Calculated properties

Compound & Space group & experimental value & Theory & Remark & Result \\
\hline
BiPO4 & Cmcm & BiPO4 (P21/m): density 6.323 g/cm³ & r2SCAN & - & lattice constant a 6.994 Å; lattice constant b 6.399 Å; lattice constant c 7.202 Å; density 6.264 g/cm³; mean distance to the nearest neighbour 1.681 Å; shortest distance from O to its first shell of neighbours 1.532 Å \\
W$_2$MoGeC$_4$ & P3m1, trigonal & - & PET-OMat-S (machine-learned potential) & - & lowest optical phonon at the zone centre (negative if imaginary) 40.69 cm⁻¹ \\
ZnHgIn2F10 & P-1 & - & LDA & doubtful: it includes the strain energy of another functional's geometry & energy of mixing from ZnInF5 and HgInF5 in the C2/c structure 37.20 meV/atom \\
Mn$_3$FeAl$_6$ & Amm2, orthorhombic & - & r2SCAN & doubtful: it relaxed to a cell whose proportions differ from the given one's by over 8% & volume 13.7 Å³ per atom \\